Task: estimate the rVV10 result for Cr3HfCN3 [P4/mmm].
Answer: near-Fermi-level density of states (DOS, window half-width ≈ 0.2 eV) 0.434 states/eV per atom, DOS spin polarization near E$_F$ 45.63 % and largest local magnetic moment (spin contribution) 2.526 Bohr magnetons

Q: What does DFT-LDA give for HgCu$_2$GeSeS$_2$Te [No. 8]?
A: The near-Fermi-level density of states (DOS, window half-width ≈ 0.2 eV) is 0.087 states/eV per atom.

Task: estimate the r²SCAN result for CoTaTi$_2$ [No. 40].
Answer: near-Fermi-level density of states (DOS, window half-width ≈ 0.2 eV) 1.104 states/eV per atom

Q: What does r²SCAN give for SnIn$_2$Ti$_5$ [No. 139]?
A: The near-Fermi-level density of states (DOS, window half-width ≈ 0.2 eV) is 0.940 states/eV per atom.

Q: What does DFT-LDA give for SnNi$_5$ [No. 65] (+3% (001) biaxial strain)?
A: The near-Fermi-level density of states (DOS, window half-width ≈ 0.2 eV) is 1.490 states/eV per atom.

Task: estimate the BEEF-vdW result for CoPt3 [Pm-3m] (+1.5% uniaxial strain along [110]) (remark: doubtful).
Answer: near-Fermi-level density of states (DOS, window half-width ≈ 0.2 eV) 1.393 states/eV per atom, mean carrier speed at the Fermi energy 3.048 10⁵ m/s, DOS spin polarization near E$_F$ -40.67 % and strain energy per atom 2.253 meV/atom

Task: estimate the r²SCAN result for CoZr$_2$N$_2$ [No. 139].
Answer: near-Fermi-level density of states (DOS, window half-width ≈ 0.2 eV) 0.380 states/eV per atom

Task: estimate the AM05 result for V2RhPd [P4/mmm].
Answer: near-Fermi-level density of states (DOS, window half-width ≈ 0.2 eV) 0.996 states/eV per atom and mean carrier speed at the Fermi energy 3.617 10⁵ m/s

Q: What does GGA-PBEsol give for LiMgIr4Sn4 [Pmm2] (+1.5% biaxial strain in the (001) plane)?
A: The near-Fermi-level density of states (DOS, window half-width ≈ 0.2 eV) is 0.445 states/eV per atom and the average in-plane stress (σ$_{xx}$ + σ$_{yy}$)/2 (tensile > 0) is 2.606 GPa.

Q: What does GGA-PBEsol give for SnRh [No. 62] (-1.2% (100) biaxial strain)?
A: The near-Fermi-level density of states (DOS, window half-width ≈ 0.2 eV) is 0.462 states/eV per atom, the strain energy per atom is 2.466 meV/atom and the average in-plane stress (σ$_{xx}$ + σ$_{yy}$)/2 (tensile > 0) is -1.689 GPa.

Task: estimate the r2SCAN+rVV10 result for W$_2$TaS$_2$Se$_4$ [No. 156].
Answer: near-Fermi-level density of states (DOS, window half-width ≈ 0.2 eV) 0.296 states/eV per atom

Task: estimate the MGGAC result for AlFe$_3$Ti$_2$ [No. 123] (remark: doubtful: the average over energy may be far from the value at the Fermi level itself, and can even change the other way).
Answer: near-Fermi-level density of states (DOS, window half-width ≈ 0.2 eV) 0.555 states/eV per atom

Q: What does optPBE-vdW give for Mo$_8$Ta [No. 139] (+1.5% (100) biaxial strain)?
A: The near-Fermi-level density of states (DOS, window half-width ≈ 0.2 eV) is 0.589 states/eV per atom, the strain energy per atom is 10.16 meV/atom and the average in-plane stress (σ$_{xx}$ + σ$_{yy}$)/2 (tensile > 0) is 6.839 GPa.

Task: estimate the rSCAN result for Mo$_3$HfN$_2$ [No. 99].
Answer: near-Fermi-level density of states (DOS, window half-width ≈ 0.2 eV) 0.460 states/eV per atom

Q: What does DFT-LDA give for AlCu$_3$Ni [No. 107]?
A: The near-Fermi-level density of states (DOS, window half-width ≈ 0.2 eV) is 0.431 states/eV per atom.

Q: What does GGA-PBEsol give for MnAuO$_2$ [No. 166]?
A: The near-Fermi-level density of states (DOS, window half-width ≈ 0.2 eV) is 0.522 states/eV per atom, the mean carrier speed at the Fermi energy is 2.213 10⁵ m/s, the DOS spin polarization near E$_F$ is 73.32 % and the largest local magnetic moment (spin contribution) is 3.678 Bohr magnetons.